[hybrid DFT (HSE06)] CuZnP2O7 (C2), N substituting for O (site 1 of 4), 1 in 28: calculated electronic gap between occupied and empty levels = 2.030 eV, cell spin magnetic moment = 5 μ_B, maximum atom-resolved spin moment = 0.818 μ_B
[rVV10] ordered Si0.5Ge0.5 (Imm2), neutral silicon monovacancy (V(Si)) (site 5 of 5), 32-atom supercell: calculated electronic gap between occupied and empty levels = 0.000 eV
[hybrid DFT (HSE06)] In2Ga2AsSb3 (Pm), neutral antimony on the gallium site (Sb(Ga)) (next to 4 Sb), 32-atom supercell: calculated electronic gap between occupied and empty levels = 0.000 eV
[hybrid DFT (HSE06)] Ga4Al2P3Sb3 (Pm), neutral phosphorus monovacancy (V(P)) (site 1 of 3), 24-atom supercell: calculated electronic gap between occupied and empty levels = 0.000 eV
[DFT-PBEsol] HZn2BO4 (P2_1), iron incorporated on the zinc sublattice (Fe(Zn)) (site 2 of 2), 1 out of 8: calculated electronic gap between occupied and empty levels = 0.080 eV
[DFT (LDA)] SrRu2O6 (P-31m), silicon incorporated on the oxygen sublattice (Si(O)), 16.7% Si substitution: calculated electronic gap between occupied and empty levels = 0.000 eV
[WC] MgZnBi, neutral Mg-on-Zn antisite in a sheet, 24-atom cell: calculated electronic gap between occupied and empty levels = 0.000 eV
[HSEsol] In5GaP4Sb2 (P3m1), neutral indium monovacancy (V(In)) (site 5 of 5), 36-atom supercell: calculated electronic gap between occupied and empty levels = 0.000 eV
[r2SCAN+rVV10] RbScSe2O6 (P6_3mc), fluorine incorporated on the oxygen sublattice (F(O)) (4-fold site), 1 out of 24: calculated electronic gap between occupied and empty levels = 1.065 eV
[DFT (LDA)] chalcopyrite AgGaS2, tellurium incorporated on the silver sublattice (Te(Ag)), 10% Te substitution: calculated electronic gap between occupied and empty levels = 0.116 eV
[RS-DDH] Cs2KIrH6 (Fm-3m), neutral Cs vacancy, 40-atom cell: calculated electronic gap between occupied and empty levels = 0.000 eV, cell spin magnetic moment = 1 μ_B, maximum atom-resolved spin moment = 0.252 μ_B
[DFT (r2SCAN)] ZrSnTeS3, isolated sheet: calculated electronic gap between occupied and empty levels = 0.000 eV
[DFT (r2SCAN)] Ge (P4_2/mnm), neutral monovacancy (V(Ge)) (site 2 of 2), 48-atom supercell: calculated electronic gap between occupied and empty levels = 0.000 eV
[vdW-DF3-opt1] ordered GaAs0.875Sb0.125 (P3m1), aluminum incorporated on the gallium sublattice (Al(Ga)) (site 8 of 8), 12.5% Al substitution: calculated electronic gap between occupied and empty levels = 0.033 eV
[hybrid DFT (HSE06)] Cd4Zn3Se2Te5 (R3m), neutral zinc monovacancy (V(Zn)) (site 1 of 3), 42-atom supercell: calculated electronic gap between occupied and empty levels = 0.000 eV
[DFT-PBEsol] AlB4P3As2 (R3m), Sb substituting for As (4-fold site), 1 in 14: calculated electronic gap between occupied and empty levels = 0.042 eV